DFT results

rev-vdW-DF2 run on bilayer of HfSSe (Se-Hf-S from the bottom) on GaSe midway between AbbA BaC and AbbA CbA stacking, site letters run upward, cations lowercase and anions uppercase, layers constrained to equal in-plane lattice constants (remark: not checked against measurements) finished: out-of-plane potential difference (top minus bottom, in vacuum) = -5.4 mV
rev-vdW-DF2 run on a bilayer of PtSSe (Se-Pt-S from the bottom) on SnS2 in AbC AbC stacking, sites lettered from the bottom, anions in capitals, strained to a common lattice (remark: not checked against measurements) finished: out-of-plane potential difference (top minus bottom, in vacuum) = -732.2 mV, rigid-layer shear mode frequency = 19.9 cm^-1, rigid-layer compressional mode frequency = 27.2 cm^-1